At the MS1 level, Ca3PbS4 (P4/mmm) (at 4 GPa) shows a mean atomic volume of 23 Å³ per atom. At the DD-RSH-CAM level, Sr2Ba3N2S2 (No. 8) shows a calculated band gap of 1.8 eV.